Computed values

LAK on r2SCAN geometries run on low-density non-crystalline InGaZnO4 (mass density 5.53 g/cm³), In atom (neighbours O at 2.06, 2.11, 2.17 and 2.18 Å; nearest metal Ga at 3.01 Å; 1.95 Å from the defect) at an O vacancy (charge +1; the missing O was bonded to 3 In; nearest metals In at 1.9 Å, In at 2.0 Å, In at 2.6 Å, Ga at 2.9 Å and In at 3.1 Å) (remark: not checked against measurements; a learned potential made the glass; the isotropic part lacks core polarization; this form is never the stable one in HSE06) finished: ¹¹⁵In isotropic hyperfine coupling constant = 1382 MHz, ¹¹⁵In A-tensor principal value (smallest by absolute value) = 1319 MHz, principal ¹¹⁵In hyperfine coupling constant of intermediate magnitude = 1324 MHz, ¹¹⁵In HFCC (largest-magnitude principal component) = 1503 MHz
r2SCAN+rVV10 run on clean (110) surface of RuAl, N atom (in C6H18N3Si; bonded to 2 C and Si; N-C 1.44 to 1.45 Å, N-Si 1.74 Å) of reacted SiH(NMe2)3 (split into C6H18N3Si (on Ru) and H (on Ru)), θ = 1.00 nm⁻² (remark: other products may be lower) finished: z − z(top heavy atom of the adsorbate-free surface) = 3.5 angstrom
rev-vdW-DF2 on r2SCAN+rVV10 geometries run on Zr adatom on free-standing graphene with a divacancy having 4 edge C atoms substituted by O (remark: not checked against measurements; leaving the opening costs more) finished: permeation barrier across the sheet, referenced to the landing site = 1.33 eV
ωB97X-D3(BJ) run on gas-phase insertion pathway from WOCl4 + SiCl2 to WO(SiCl3)Cl3 finished: entropy of reaction at 298 K and 1 bar = -169.3 J/(mol K), ΣZPE(products) − ΣZPE(reactants) = 6.2 kJ mol⁻¹